Computed values

| formula | space group | case | method | remark | result |
|---|---|---|---|---|---|
| Pb5SnZnSe7 | R3m, rhombohedral | at 1.5 GPa | DFT-r2SCAN | - | change in volume -3.679 % |
| Li2HgSiSTe3 | Cm, monoclinic | - | TASK | doubtful | hole mass (harmonic mean over directions) 0.790 m_e |
| In4AlSb4As | R3m, rhombohedral | - | DFT-PBEsol | - | volume 32.2 Å³ per atom |
| BaLuTe2F | P4/mmm, tetragonal | - | DFT-PBEsol | - | calculated band gap 0.74 eV |
| ScAgCu2F8 | I-4, tetragonal | +2.4% biaxial strain in the (001) plane | DFT-r2SCAN | - | net magnetic moment 0.17 μB per atom |
| Cu4As6N12O | I-43m | - | HSE03 | - | largest spin moment on one atom 0.633 μB |
| LaNbS4 | I41/a, tetragonal | on the lattice of LaVS4 | DFT-r2SCAN | - | mean distance to the nearest neighbour 2.376 Å; mean distance from the Nb site to its 4 nearest neighbours 2.271 Å |
| TiCr2NbO8 | C222 | - | DFT-r2SCAN | - | formation energy -2.70 eV per atom |
| CH7F5N6O2S | P-1, triclinic | at 1 GPa | rVV10 | - | calculated smallest direct gap 2.553 eV |
| Mg2MoO4 | C2/c, monoclinic | - | DFT-HSE06 | - | largest spin moment on one atom 1.651 μB |
| Au2Ag3 | R-3m, rhombohedral | - | vdW-DF-cx | doubtful: it includes the strain energy of another functional's geometry | formation energy -0.03 eV per atom |
| Ga2AlAs3 | Cmc21, orthorhombic | Cmc21 order with 56% unlike pairs | DFT-HSE06 | - | calculated smallest direct gap 1.697 eV; energy relative to the Cmc21 order with 33% unlike pairs 1.039 meV/atom |
| VPt4Si5 | P3m1 | - | MACE-MPA-0 (machine-learned potential) | - | formation energy -0.50 eV per atom |
| SnBiSe3 | R-3, rhombohedral | - | rev-vdW-DF2 | - | formation energy -0.31 eV per atom |
| FeRh2Zn | P4/mmm | - | WC | - | density of states within about 0.2 eV of the Fermi level 0.444 states/eV per atom; mean Fermi velocity 4.002 10⁵ m/s; spin polarisation near the Fermi level 34.99 %; largest spin moment on one atom 3.111 μB; magnetocrystalline anisotropy (positive for an easy axis) -0.003 meV/atom; magnetocrystalline anisotropy per volume (positive for an easy axis) -0.031 MJ/m³ |
| Co4Cu3 | I4/mmm, tetragonal | - | DFT-PBEsol | without LO-TO splitting | highest zone-center phonon frequency 283 cm⁻¹ |
| ScY2AlGaN5 | Cm, monoclinic | - | DFT-r2SCAN | - | mean distance from the Y site to its 4 nearest neighbours 2.277 Å |
| Pb2CdO3 | I4/mmm, tetragonal | - | DFT-PBEsol | without LO-TO splitting | highest zone-center phonon frequency 438 cm⁻¹ |
| In3Al3P4As2 | P3m1, trigonal | - | MS0 | - | formation energy -0.46 eV per atom |
| CoAgCu2 | Pmm2, orthorhombic | - | SevenNet-0 (machine-learned potential) | - | bulk modulus 120 GPa |
| AgAu2CuIn2 | P3m1 | on the lattice of NiAu2CuIn2 | DFT-PBEsol | - | mean distance to the nearest neighbour 2.715 Å; mean distance from the Ag site to its 11 nearest neighbours 2.854 Å |
| Rb2TeSeS4 | P1 | -1.2% uniaxial strain along [001] | PET-OMat-S (machine-learned potential) | - | energy relative to the unstrained cell 0.147 meV/atom; uniaxial stress, positive in tension -0.123 GPa |
| Pd9Ni2Au | P4/mmm, tetragonal | at 12 GPa | AM05+SOC | - | net magnetic moment 0.26 μB per atom |
| Be3ZnS2Te2 | P3m1, trigonal | - | DFT (LDA) | - | mean electron effective mass 0.27 electron masses |